Ta4Pd5Pt (space group Cmmm) by rev-vdW-DF2 → density of states within about 0.2 eV of the Fermi level 0.672 states/eV per atom